DFT results

Crystal; Symmetry; measured; Functional; Bulk modulus K [GPa]
B4SbAs3; P-43m; -; PET-OMAD-S (machine-learned potential); 122
Bi2Sb2Se3Te3; C2/m; -; PET-MAD-S 1.6+D3(BJ) (machine-learned potential); 33
ZrVCo2Si2; Pmn21; -; MACE-MPA-0 (machine-learned potential); 184
CoCu; P-3m1; -; MACE-MPA-0 (machine-learned potential); 159
Pb3NiP4; I-42m; -; MACE-MPA-0 (machine-learned potential); 51
ZnSiO3; R32; ZnSiO3 (ilmenite): bulk modulus 216 GPa (K' assumed 4, static compression XRD); rigid-ion Morse (force field); 220
Cu4Co; C2/m; -; MACE-MPA-0 (machine-learned potential); 140
cubic InAs; F-43m; bulk modulus 57.9 GPa (zincblende); optB88-vdW; 48
Ga2AlBAs4; Pm; -; PET-MAD-S 1.6 (machine-learned potential); 76
ZnCdMgTe3; P3m1; -; MACE-MPA-0 (machine-learned potential); 37
Ru4Co2CuNiAl4; C2/m; -; SevenNet-l3i5 (machine-learned potential); 200
CuAg3Br4; P-43m; -; r²SCAN+D4; 38
Al2In4P3Sb3; Cm; -; DFT-PBE; 49
LaYO2I2; Imma; -; DFT (LDA); 36
K2BiNbO6; Fm-3m; -; MACE-MPA-0 (machine-learned potential); 122
TaNbW2; P2/m; -; MACE-MPA-0 (machine-learned potential); 288